First-principles data

TlGaBi<sub>2</sub> (space group P4/mmm, tetragonal), under uniaxial strain of +1.6% in the [100] direction, other dimensions fixed
functional: GGA-PBE
near-Fermi-level density of states (DOS, window half-width ≈ 0.2 eV): 0.477 states/eV per atom
total energy per atom referenced to zero strain: 1.187 meV per atom
uniaxial normal stress (compression negative): 0.795 GPa

HfZrNi6 (space group P-6m2)
functional: GGA-PBE
ΔE<sub>f</sub>: -0.49 eV/atom

YInGa<sub>2</sub>O<sub>6</sub> (space group R3, rhombohedral)
functional: MACE-MPA-0 (machine-learned potential)
remark: without LO-TO splitting
maximum zone-center phonon frequency (no LO-TO splitting): 612 cm-1

SnSb<sub>2</sub>Te<sub>4</sub>, 2D sheet
functional: HSE03
VBM depth below vacuum: 5.16 eV

NbWMo (space group P3m1, trigonal)
functional: GGA-PBE
calculated E<sub>gap</sub>: 0.00 eV

V<sub>6</sub>GeSi (space group Pm-3, cubic), -0.5% uniaxial strain parallel to [001]
functional: PET-OMat-S (machine-learned potential)
total energy per atom referenced to zero strain: 0.181 meV per atom
uniaxial normal stress (compression negative): -0.763 GPa

RbCdF<sub>3</sub> (rubidium cadmium trifluoride) (space group Pm-3m, cubic), in the RbZnF<sub>3</sub> lattice
functional: PET-MAD-S 1.6 (machine-learned potential)
remark: without LO-TO splitting
maximum zone-center phonon frequency (no LO-TO splitting): 676 cm-1

LaBiAl<sub>2</sub>O<sub>6</sub> (space group R32, rhombohedral), shear strain of +1.12% between the [1-100] and [0001] directions
functional: HSE
remark: doubtful: the cells may differ in a second way, such as a distortion that only some of them made, so their differences needn't come from the stated change
calculated E<sub>gap</sub>: 4.05 eV

CsCNS (space group Pnma, orthorhombic), (001) biaxial strain, ε = -1%
functional: r²SCAN
calculated E<sub>gap</sub>: 4.63 eV

MgBeSe<sub>2</sub> (space group R-3m, rhombohedral)
functional: vdW-DF-cx
remark: doubtful: the cell isn't fully relaxed
B<sub>0</sub>: 120 GPa

Al<sub>2</sub>SbBr (space group P-6m2, hexagonal)
functional: LDA
atomic volume: 27.3 A^3/atom

TiMoAl<sub>2</sub> (space group Pmmm, orthorhombic), under an applied pressure of 3 GPa
functional: GGA-PBEsol
near-Fermi-level density of states (DOS, window half-width ≈ 0.2 eV): 0.557 states/eV per atom

WFeCu<sub>2</sub>Sb<sub>2</sub> (space group P4mm, tetragonal)
functional: GGA-PBE
largest local magnetic moment (spin contribution): 1.776 μ_B

α-trisilicon tetranitride, -3% uniaxial strain parallel to [1-100]
functional: GFN1-xTB (tight binding)
remark: doubtful: it includes the strain energy of another functional's geometry
total energy per atom referenced to zero strain: 25.09 meV per atom

NbMoSe<sub>2</sub>Te<sub>2</sub> (space group P-6m2, hexagonal)
functional: MACE-MPA-0 (machine-learned potential)
remark: doubtful: it includes the strain energy of another functional's geometry
ΔE<sub>f</sub>: -0.59 eV/atom

cubic perovskite calcium hafnium oxide, under an applied pressure of 6 GPa
functional: GW (G0W0 from LDA)
calculated E<sub>gap</sub>: 5.80 eV